DFT results

1. Co2PdPtSi4 (space group No. 6), uniaxially strained by -2% along [010]: MACE-MPA-0 (machine-learned potential) volume 13.2 Å³ per atom
2. SnSiGe2 (space group No. 160), (0001) biaxial strain, ε = -0.8%: MACE-MPA-0 (machine-learned potential) energy relative to the unstrained cell 1.200 meV/atom, mean in-plane stress, positive in tension -0.962 GPa